[HSE] 2H-molybdenum disulfide, N_S center, total magnetic moment 1 μB for q = 0 and 0 μB for q = -1: mass-weighted structural difference ΔQ = (Σ m_i ΔR_i²)^½ between charge states 0 and -1 = 0.51 amu^½ Å, largest atom displacement on changing charge state, 0/-1 = 0.04 Å
[HSE] rutile (titanium dioxide), Ir_Ti center, charge +3, spin 1, about D2h symmetry, nucleus: Ti with 6 O at 1.91 to 2.09 Å, 3.65 Å from the atom with the most spin, mean of 4 alike (remark: hardly checked against measurements for such a metal; the ground state is unsure): principal titanium-47 hyperfine parameter closest to zero = -0.49 MHz, intermediate-magnitude principal value of the ⁴⁷Ti hyperfine tensor = -0.56 MHz, largest-magnitude principal value of the ⁴⁷Ti hyperfine tensor = -1.02 MHz, core-polarization contribution to the ⁴⁷Ti isotropic hyperfine coupling = -0.10 MHz